## amorphous SiO2 with 4.1 OH per nm², reaction O-H* + MoCl5 → O-MoCl4* + HCl at a full inhibitor layer of dichlorodimethylsilane (bound by SiMe2Cl2 + H* → SiC2H6Cl* + HCl; 2.8 per nm²), less one molecule per cell,, 1.45 nm² cell, gas at 10 Pa
transition-state theory on optB88-vdW//r²SCAN+rVV10 results
remark: not checked against measurements; one patch of a glass that a learned potential made; the slab has a lower form; with estimated vibrations
activation energy of the reaction from the adsorbed state, from the local Arrhenius slope at 400 °C: 0.80 eV
log10 of the rate constant from the adsorbed state in s⁻¹ at 400 °C: 5.6
log10 of the backward rate constant (s⁻¹) at 400 °C: 6.4
E_a,des of the gaseous product at 400 °C (Arrhenius): 0.22 eV
log10 of the rate coefficient for desorption of the gaseous product in s⁻¹ at 400 °C: 12.7
log10 of the reaction probability per surface collision at 400 °C: -5.6

## bare TiN(100), reaction GaMe3 → C3H8Ga* + H* (by C-H scission, on the surface's metal atoms; GaMe3 = trimethylgallium), 1.16 nm² cell, gas at 10 Pa
transition-state theory on optB88-vdW//r²SCAN+rVV10 results
remark: r2SCAN+rVV10 missed its lab check on sticking probabilities
activation energy of the reaction from the adsorbed state, from the local Arrhenius slope at 250 °C: 1.69 eV
log10 of the rate constant from the adsorbed state in s⁻¹ at 250 °C: -3.5
log10 of the backward rate constant (s⁻¹) at 250 °C: 5.6
log10 of the reaction probability per surface collision at 250 °C: -10.5

## bare W(110), reaction [C4H3N]H* + HfCp(NMe2)3 → [C4H3N]Hf(C5H5)(NMe2)2* + HNMe2 (HfCp(NMe2)3 = (cyclopentadienyl)tris(dimethylamido)hafnium) at a full inhibitor layer of pyrrole (bound by pyrrole → C4H4N* + ½ H2; 4.7 per nm²), less one molecule per cell,, 1.48 nm² cell, gas at 10 Pa
transition-state theory on rev-vdW-DF2//r²SCAN+rVV10 results
remark: not checked against measurements; from a constrained structure, not a true saddle; with estimated vibrations
activation energy of the reaction from the adsorbed state, from the local Arrhenius slope at 250 °C: 0.64 eV
log10 of the rate constant from the adsorbed state in s⁻¹ at 250 °C: 2.0
log10 of the backward rate constant (s⁻¹) at 250 °C: 10.5
log10 of the reaction probability per surface collision at 250 °C: -8.8

## clean (0001) surface of ruthenium, reaction HfCl4 → HfCl3* + Cl* at a full inhibitor layer of N,N-dimethylaniline (bound by PhNMe2 → C8H10N* + ½ H2; 1.9 per nm²), less one molecule per cell,, supercell area 1.57 nm², p_gas = 10 Pa
transition-state theory on rev-vdW-DF2//r²SCAN+rVV10 results
remark: not checked against measurements; from a constrained structure, not a true saddle; with estimated vibrations
activation energy of the reaction from the adsorbed state, from the local Arrhenius slope at 250 °C: 0.10 eV
log10 of the rate constant from the adsorbed state in s⁻¹ at 250 °C: 12.2
log10 of the backward rate constant (s⁻¹) at 250 °C: 12.6
log10(r_fwd / s⁻¹) per site at 250 °C, reverse reaction neglected: 4.1

## amorphous Si3N4 with 4.3 NH2 and 4.3 NH per 100 Å² of surface, reaction N-H* + RuCpEt(CO)2 → N-RuEt(CO)2* + CpH (RuCpEt(CO)2 = dicarbonyl(cyclopentadienyl)(ethyl)ruthenium) at a full inhibitor layer of acetylacetone (enol) (bound by Hacac + NH2* → C5H7O2* + NH3; 3.4 per nm²), less one molecule per cell,, supercell area 1.16 nm², p_gas = 10 Pa
transition-state theory on r²SCAN+rVV10 results
remark: not checked against measurements; an unconfirmed saddle; its edge-sharing tetrahedra may be unusually reactive; one patch of a glass that a learned potential made; the slab has a lower form; with estimated vibrations
activation energy of the reaction from the adsorbed state, from the local Arrhenius slope at 250 °C: 2.40 eV
base-10 logarithm of the Arrhenius A factor for reaction from the adsorbed precursor state in s⁻¹ at 250 °C: 12.3
log10 of the rate constant from the adsorbed state in s⁻¹ at 250 °C: -10.8
log10 of the backward rate constant (s⁻¹) at 250 °C: 10.1
log10 of the reaction probability per surface collision at 250 °C: -21.6

## amorphous Al2O3 with 7.2 OH per nm², reaction [C2H5O]* + Mo(cht)(CO)3 → [C2H5O]Mo(cht)(CO)2* + CO (Mo(cht)(CO)3 = tricarbonyl(cycloheptatriene)molybdenum) at a full inhibitor layer of ethanol (bound by EtOH + OH* → C2H5O* + H2O; 5.4 per nm²), less one molecule per cell,, 1.11 nm² cell, gas at 10 Pa
transition-state theory on HSE06-D3(BJ)//r²SCAN+rVV10 results
remark: not checked against measurements; a spectator ligand has slipped on or left its metal; from a constrained structure, not a true saddle; one patch of a glass that a learned potential made; the slab has a lower form; with estimated vibrations
activation energy of the reaction from the adsorbed state, from the local Arrhenius slope at 250 °C: 1.39 eV
log10 of the rate constant from the adsorbed state in s⁻¹ at 250 °C: -0.3
log10 of the backward rate constant (s⁻¹) at 250 °C: 10.6
log10 of the reaction probability per surface collision at 250 °C: -10.8

## clean (111) surface of copper, reaction Hf(NMe2)4 → C8H23HfN4* + H* (by C-H scission; Hf(NMe2)4 = tetrakis(dimethylamido)hafnium) at a full inhibitor layer of thiophene (bound by thiophene → C4H3S* + ½ H2; 4.7 per nm²), supercell area 1.48 nm², p_gas = 10 Pa
transition-state theory on r²SCAN+rVV10 results
remark: not checked against measurements; an unconfirmed saddle; the inhibitors move aside, over an unknown barrier; with estimated vibrations
activation energy of the reaction from the adsorbed state, from the local Arrhenius slope at 250 °C: 1.87 eV
base-10 logarithm of the Arrhenius A factor for reaction from the adsorbed precursor state in s⁻¹ at 250 °C: 9.9
log10 of the rate constant from the adsorbed state in s⁻¹ at 250 °C: -8.1
log10 of the reaction probability per surface collision at 250 °C: -22.4

## O-Ru(PhEt)(Et-chd·H)* on a-TiO2 (4.1 OH per nm²), formed by reaction of Ru(PhEt)(Et-chd) with O-H*, reaction Ru(PhEt)(Et-chd·H)* + H2 → Ru(Et-chd·H)(H2)* + PhEt (with the co-reactant's H-H bond parted), supercell area 1.46 nm², p_gas = 10 Pa
transition-state theory on optB88-vdW//r²SCAN+rVV10 results
remark: not checked against measurements; a lower path may exist; from a constrained structure, not a true saddle; one patch of a glass that a learned potential made; the precursor's own reaction is doubtful; with estimated vibrations
activation energy of the reaction from the adsorbed state, from the local Arrhenius slope at 250 °C: 0.56 eV
log10 of the rate constant from the adsorbed state in s⁻¹ at 250 °C: 6.2
log10 of the reaction probability per surface collision at 250 °C: -7.7

## TiC (100), bare, reaction MoO2Cl2 → MoO2Cl* + Cl*, supercell area 1.21 nm², p_gas = 10 Pa
transition-state theory on optB88-vdW//r²SCAN+rVV10 results
remark: r2SCAN+rVV10 missed its lab check on sticking probabilities; the saddle may be that of another motion
activation energy of the reaction from the adsorbed state, from the local Arrhenius slope at 250 °C: 1.05 eV
log10 of the rate constant from the adsorbed state in s⁻¹ at 250 °C: 3.7
log10 of the backward rate constant (s⁻¹) at 250 °C: 10.9
log10(r_fwd / s⁻¹) per site at 250 °C, reverse reaction neglected: 3.6

## Si(100)-(2×1), with one H on each dimer atom, reaction PH3 → PH2* + H* (opening one of the surface's Si-Si bonds), 1.18 nm² cell, gas at 10 Pa
transition-state theory on rev-vdW-DF2//r²SCAN+rVV10 results
remark: this method missed its lab check on sticking probabilities
activation energy of the reaction from the adsorbed state, from the local Arrhenius slope at 250 °C: 1.42 eV
log10 of the rate constant from the adsorbed state in s⁻¹ at 250 °C: -2.3
log10 of the backward rate constant (s⁻¹) at 250 °C: -2.5
log10(r_fwd / s⁻¹) per site at 250 °C, reverse reaction neglected: -11.1

## amorphous HfO2 with 6.7 OH per nm², reaction O-H* + Ru(cymene)(chd) → O-Ru(cymene)(chd·H)* (Ru(cymene)(chd) = (1,3-cyclohexadiene)(p-cymene)ruthenium), 1.19 nm² cell, gas at 10 Pa
transition-state theory on ωB97M-V//r²SCAN+rVV10 results
remark: r2SCAN+rVV10 missed its lab check on sticking probabilities; a lower path may exist; one patch of a glass that a learned potential made
activation energy of the reaction from the adsorbed state, from the local Arrhenius slope at 250 °C: 1.20 eV
log10 of the rate constant from the adsorbed state in s⁻¹ at 250 °C: 0.4
log10 of the backward rate constant (s⁻¹) at 250 °C: 7.3
log10(r_fwd / s⁻¹) per site at 250 °C, reverse reaction neglected: 0.1